DFT-r2SCAN run on post-titanite CaGe2O5, (100) surface plane finished: E_surf = 1.18 J m-2
HSE06 with spin-orbit coupling run on AgBiTi2O6 [Pmc21, no. 26] finished: HSE06 band gap including spin-orbit coupling = 3.35 eV, VB-edge spin splitting Δ_v from HSE06 = 19 meV, HSE06 spin splitting at the conduction band minimum = 77 meV, linear spin-splitting coefficient at the conduction band minimum (HSE06) = 0.47 eV Å, Rashba-like share of the spin pattern at the bottom of the conduction band (HSE06 hybrid functional) = 61 %, HSE06 single-axis weight of the spin polarisation at the bottom of the conduction band = 99 %
DFT-r2SCAN run on AcTaO4 [Pnma, no. 62] finished: ρ_calc = 9.15 g/cm3, crystal binding energy relative to isolated atoms = 7.32 eV/atom
DFT-r2SCAN run on Si5C2N4 [P63cm, no. 185], (10-10) surface plane (remark: may be polar) finished: E_surf = 3.23 J m-2